Calculated properties

Zr₅Bi₃Sb (space group P6₃/mcm, No. 193) was studied in LAK, where its electronic DOS in a window of about ±0.4 eV centered on the Fermi energy equals 0.610 states/eV per atom. Hf₂Pt₃S₂Se₈ (space group P3̄m1, No. 164) was studied in r²SCAN+rVV10, where its electronic DOS in a window of about ±0.4 eV centered on the Fermi energy equals 0.107 states/eV per atom.